First-principles data

Ca2 O9 Sr1 Ti3 [Amm2, No. 38] by rigid-ion Morse (force field) (remark: doubtful; without LO-TO splitting) => highest optical phonon frequency at Γ 805 cm^-1
Ge1 Hf1 O4 [I4$_1$/a, No. 88], +1.5% uniaxial strain along [110] by DFT (PBE) (remark: without LO-TO splitting) => highest optical phonon frequency at Γ 743 cm^-1
B1 Co1 Pd1 [Fmmm, No. 69] by PET-OMat-S (machine-learned potential) (remark: without LO-TO splitting) => highest optical phonon frequency at Γ 447 cm^-1
rutile (TiO$_2$), -0.75% biaxial strain in the (001) plane by SevenNet-l3i5 (machine-learned potential) (remark: without LO-TO splitting) => highest optical phonon frequency at Γ 769 cm^-1; vs measured: unstrained TiO2 (rutile, P42/mnm): highest zone-centre phonon = 826 cm⁻¹ (Raman-active B2g mode)
CuAu-ordered InGaSb2 [P-4m2], -2% biaxial strain in the (001) plane by PET-OMAD-S+D3(BJ) (machine-learned potential) (remark: without LO-TO splitting) => highest optical phonon frequency at Γ 216 cm^-1
Hf1 Nb2 O9 Sr3 [P4/mmm, No. 123] by CHGNet 0.3.0 (machine-learned potential) (remark: without LO-TO splitting) => highest optical phonon frequency at Γ 685 cm^-1
ThIr2Si2 [P4/nmm], +1.5% biaxial strain in the (001) plane by DFT (PBEsol) (remark: without LO-TO splitting) => highest optical phonon frequency at Γ 441 cm^-1
C, two-dimensional crystal, +1% uniaxial strain in its plane, at right angles to a shortest lattice vector, other dimensions held by DFT (PBE) (remark: doubtful: the k-mesh, or the interpolation on it, may be too coarse; without LO-TO splitting) => highest optical phonon frequency at Γ 1561 cm^-1
Sn1 Ti3 [Pm$\bar{3}$m, No. 221] by DFT (PBE) (remark: without LO-TO splitting) => highest optical phonon frequency at Γ 237 cm^-1
Ba2 O6 Sb1 Sc1 [P4/mmm, No. 123] by SevenNet-l3i5 (machine-learned potential) (remark: without LO-TO splitting) => highest optical phonon frequency at Γ 641 cm^-1
Pb3 Pt1 Se2 Te2 [Pm, No. 6] by GFN1-xTB (tight binding) (remark: doubtful: it relaxed to a cell whose proportions differ from the given one's by over 8%; without LO-TO splitting) => highest optical phonon frequency at Γ 244 cm^-1
Cu2 Ni1 [Fm$\bar{3}$m, No. 225] by PET-OMat-S (machine-learned potential) (remark: without LO-TO splitting) => highest optical phonon frequency at Γ 264 cm^-1